Calculated properties

HSE06 gives the Cu2SnS3(010) surface [Fdd2] (11.4 Å film) an electron affinity of 4.58 eV.